transition-state theory on ωB97M-V//r2SCAN+rVV10 gives the reaction O-H* + Hf(NMe2)4 → O-Hf(NMe2)3* + HNMe2 (Hf(NMe2)4 = tetrakis(dimethylamido)hafnium) at a full inhibitor layer of tris(dimethylamino)(methyl)silane (bound by SiMe(NMe2)3 + H* → SiC5H15N2* + C2H7N; 1.4 per nm²) on amorphous SiO₂ with 4.1 OH per 100 Å² of surface (1.45 nm² cell, gas at 10 Pa) (remark: not checked against measurements; one patch of a glass that a learned potential made; the slab has a lower form; with estimated vibrations) a common logarithm of the net per-site reaction rate in s⁻¹ at 150 °C, competition from other reactions ignored of -0.5, a common logarithm of the net per-site reaction rate in s⁻¹ at 250 °C, competition from other reactions ignored of -1.5 and a common logarithm of the net per-site reaction rate in s⁻¹ at 350 °C, competition from other reactions ignored of -2.1.
transition-state theory on rev-vdW-DF2//r2SCAN+rVV10 gives the reaction RuCpEt(CO)2 → Ru(C5H5)Et(CO)* + CO (RuCpEt(CO)2 = dicarbonyl(cyclopentadienyl)(ethyl)ruthenium) at a full inhibitor layer of acetic acid (bound by AcOH + NH2* → C2H3O2* + NH3; 4.3 per nm²) on a-Si₃N₄ surface bearing 4.3 NH₂ groups and 4.3 NH groups per nm² (1.16 nm² cell, gas at 10 Pa) (remark: not checked against measurements; a higher saddle may lie on the way; its edge-sharing tetrahedra may be unusually reactive; no saddle was found; one patch of a glass that a learned potential made; the products lie above the transition state; the slab has a lower form; with estimated vibrations) a common logarithm of the net per-site reaction rate in s⁻¹ at 150 °C, competition from other reactions ignored of -31.7, a common logarithm of the net per-site reaction rate in s⁻¹ at 250 °C, competition from other reactions ignored of -26.1 and a common logarithm of the net per-site reaction rate in s⁻¹ at 350 °C, competition from other reactions ignored of -22.2.